Within r2SCAN ΔSCF on r2SCAN+rVV10 geometries, a C atom (bonded to 2 H, O and C; one of 3 alike) of intact adsorbed (3-aminopropyl)triethoxysilane on amorphous SiO$_2$ after drying, with 1.4 free OH/nm² and exposed, strained Si centers (surface coverage 0.69 nm⁻²) (remark: not checked against measurements; one small patch, and a learned potential made the glass; the surface is metastable, as it has a lower form) is found to have a core-level C 1s binding-energy shift (relative to C bonded to 2 H, O and C in gaseous APTES) of 0.75 eV, an initial-state part of the C 1s shift (relative to C bonded to 2 H, O and C in gaseous APTES) of 1.34 eV and a final-state (screening) part of the C 1s shift (relative to C bonded to 2 H, O and C in gaseous APTES) of -0.59 eV.

Within PBEsol ΔSCF on r2SCAN+rVV10 geometries, a C atom (bonded to 2 F, and to O and Hf of the surface) of intact adsorbed CF2 on amorphous HfO$_2$ with 6.7 OH groups/nm² (surface coverage 0.84 nm⁻²) (remark: not checked against measurements; one small patch, and a learned potential made the glass; partly dissociated, with a bond stretched by over 18%; at best metastable, as a reacted form is lower; a bond of the surface opens) is found to have a C 1s binding energy shift relative to C bonded to 2 F in gas-phase CF$_2$ of -5.17 eV.